Computed values

compound; symmetry; case; functional; remark; result
monoclinic HfO2; P21/c; Nb on Hf's site next to interstitial N, charge +1, spin 1/2, about C1 symmetry, nucleus: O with 1 N at 1.33 Å, 1 Nb at 2.03 Å and 2 Hf at 2.52 to 2.75 Å, part of the defect, 1.33 Å from the atom with the most spin; PBEsol on HSE06 geometries; this charge is never the stable one; "isotropic ¹⁷O hyperfine coupling a -14.1 MHz; axial ¹⁷O hyperfine coupling b (A∥ = a + 2b) -57.4 MHz; quadrupole coupling eQVzz/h of ¹⁷O -7.84 MHz; net spin on the atom (in its Voronoi cell) 0.324 electrons"
monoclinic zirconium oxide; P2₁/c, no. 14; Ta-La pair (Ta_{Zr}–La_{Zr}), charge +1, spin 1/2, about C1 symmetry, nucleus: O with 1 Ta at 2.02 Å, 1 Zr at 2.08 Å, 1 O at 2.09 Å and 1 La at 2.40 Å, 2.09 Å from the atom with the most spin; PBEsol on HSE06 geometries; a lower, rearranged state exists; "isotropic ¹⁷O hyperfine coupling a -38.7 MHz; axial ¹⁷O hyperfine coupling b (A∥ = a + 2b) -57.6 MHz; quadrupole coupling eQVzz/h of ¹⁷O -5.07 MHz; net spin on the atom (in its Voronoi cell) 0.359 electrons"
α-Al2O3; R-3c; Li on Al's site, charge -1, spin 1/2, about C1 symmetry, nucleus: O with 3 Al at 1.79 to 1.90 Å and 1 Li at 1.90 Å, 2.95 Å from the atom with the most spin; DD-PBE0 on HSE06 geometries; -; "isotropic ¹⁷O hyperfine coupling a -2.80 MHz; axial ¹⁷O hyperfine coupling b (A∥ = a + 2b) -3.16 MHz; quadrupole coupling eQVzz/h of ¹⁷O 2.87 MHz; net spin on the atom (in its Voronoi cell) 0.016 electrons"
β-Ga2O3; C2/m; S on O's site next to a vacancy of Ga, charge 0, spin 1/2, on the Ga site with 4 O at a mean 1.84 Å and the O site with 3 Ga at a mean 1.87 Å, about C1 symmetry, nucleus: O with 3 Ga at 1.92 to 1.98 Å, 2.4 Å from the atom with the most spin; PBEsol on HSE06 geometries; a lower, rearranged state exists; "isotropic ¹⁷O hyperfine coupling a -98.8 MHz; axial ¹⁷O hyperfine coupling b (A∥ = a + 2b) -32.9 MHz; net spin on the atom (in its Voronoi cell) 0.212 electrons"
HfZrO4; Pc; Ga on Hf's site next to W on Hf's site, polar orthorhombic phase, Hf and Zr in alternate (001) planes, charge -2, spin 3/2, about C1 symmetry, nucleus: O with 2 Zr at 2.11 to 2.23 Å, 1 W at 2.19 Å and 1 Hf at 2.26 Å, 2.19 Å from the atom with the most spin; DD-PBE0 on HSE06 geometries; -; "isotropic ¹⁷O hyperfine coupling a -3.65 MHz; axial ¹⁷O hyperfine coupling b (A∥ = a + 2b) 1.60 MHz; quadrupole coupling eQVzz/h of ¹⁷O -1.86 MHz; net spin on the atom (in its Voronoi cell) 0.081 electrons"
MgO; Fm-3m; Li on Mg's site next to N on O's site, charge 0, spin 1, about C2v symmetry, nucleus: O with 6 Mg at 2.09 to 2.14 Å, 2.92 Å from the atom with the most spin, mean of 2 alike; DD-PBE0 on HSE06 geometries; -; "isotropic ¹⁷O hyperfine coupling a -4.62 MHz; axial ¹⁷O hyperfine coupling b (A∥ = a + 2b) -4.11 MHz; quadrupole coupling eQVzz/h of ¹⁷O -0.96 MHz; net spin on the atom (in its Voronoi cell) 0.043 electrons"